Computed values

Task: estimate the r²SCAN+rVV10 result for Ba2SiTe2Se2 (P21/m).
Answer: electron mass (at 2° from c) 0.33 m_e, electron mass (along b) 1.2 m_e and electron mass (at 2° from the normal to the bc plane) 5.8 m_e